Simulation summary

Within PBEsol, NbMoSi2C4 (P3m1) is found to have a lowest optical phonon at the zone centre (negative if imaginary) of 70.90 cm⁻¹.

InAl2P2Sb (Cm) was studied in PBEsol, where its lowest optical phonon at the zone centre (negative if imaginary) equals 65.07 cm⁻¹.